[r²SCAN] Ti5VO10 in Amm2: net magnetic moment = 0.31 μB/atom
[PBE] ScInN2 in Fd-3m: volume = 12.3 Å³/atom
[PBEsol] Sc2AlN3 in P4/mmm: lattice constant a = 3.088 Å, lattice constant c = 13.02 Å, density = 4.253 g/cm³, mean distance to the nearest neighbour = 2.121 Å
[PBEsol] TaNbC2 in R-3m: density = 11.26 g/cm³, mean distance to the nearest neighbour = 2.219 Å, lattice constant a = 3.142 Å, lattice constant c = 15.41 Å, mean distance from the Ta site to its 6 nearest neighbours = 2.215 Å
[GFN1-xTB (tight binding)] PbSi4C5 in R3m: elastic constant C13 = 74.30 GPa, elastic constant C33 = 398.6 GPa, elastic constant C44 = 91.27 GPa
[PBEsol+D3(BJ)] B4N3P in P-6m2: mean electron effective mass = 0.09 m_e
[HSE06] GeBi2STe3, 2D sheet, in-plane uniaxial ε = +3%, ⊥ shortest lattice translation (remark: doubtful: the k-points may have missed a band edge, or a crossing of bands): ionization energy = 5.70 eV
[optB88-vdW] Ba2Sn2O5Te in I422, at 2 GPa: density of states within about 0.2 eV of the Fermi level = 0.173 states/eV per atom
[LDA] MoSiC2 in P63mc: volume = 11.3 Å³/atom
[CHGNet 0.3.0 (machine-learned potential)] hexagonal close-packed ruthenium, ε_biax = +1% in the (0001) plane: lowest optical phonon at the zone centre (negative if imaginary) = 90.96 cm⁻¹
[r²SCAN+D3(BJ)] S in P3121: mean electron effective mass = 1.33 m_e
[MACE-MPA-0 (machine-learned potential)] ZrHf2TiSe8 in C222: volume = 26.4 Å³/atom
[AM05] NbZrSi2O8 in I-4m2 (remark: doubtful): density of states within about 0.4 eV of the Fermi level = 0.247 states/eV per atom
[PBE] W2MoO9 in Cmmm, [010], [100] shear strain component = +2.25%: energy relative to the unstrained cell = 3.307 meV/atom, shear stress = 3.088 GPa
[PBE+U] chromium metaphosphate in Cc: lattice constant a = 11.47 Å, lattice constant b = 6.620 Å, lattice constant c = 9.678 Å, β of the conventional cell = 90.10 °
[GW (G0W0@PBE)] rutile tin dioxide in P42/mnm: calculated band gap = 2.40 eV; vs experiment: band gap 3.6 eV (bulk)
[PBE] Ge3Si3N8 in P-6, -0.75% biaxial strain in the (0001) plane: mean electron effective mass = 0.37 m_e
[PBE+D3(BJ)] CaSn2ZnO4 in I4mm, ε_biax = -2% in the (001) plane: lattice constant a = 5.447 Å, lattice constant c = 9.356 Å, density = 4.868 g/cm³, mean distance to the nearest neighbour = 2.076 Å, shortest distance from Zn to its first shell of neighbours = 1.993 Å, longest distance from Zn to its first shell of neighbours = 1.993 Å
[PBEsol] W3MoO12 in P4/mmm, [100], [001] shear strain component = +1.12%: energy relative to the unstrained cell = 0.360 meV/atom, shear stress = 0.758 GPa
[BLYP] hafnium titanate in I41md, at a pressure of 15 GPa: mean electron effective mass = 2.04 m_e
[LAK] GaAlNSb in P3m1 (remark: doubtful): mean Fermi velocity = 5.672 10⁵ m/s
[revPBE] Ru3Pt in P-6m2, -1.5% biaxial strain in the (0001) plane: density of states within about 0.2 eV of the Fermi level = 1.032 states/eV per atom
[GFN1-xTB (tight binding)] NbW3Se8 in Pmm2: volume = 18.5 Å³/atom
[PET-MAD-S 1.6 (machine-learned potential)] Cs2NaCl3 in P-3m1: formation energy = -2.15 eV/atom